monoclinic ordered Ga0.75Al0.25N (space group Pm), uniaxial strain ε = -1.2% along [010] by DFT (PBEsol) => cell volume per atom 11.1 Å^3/atom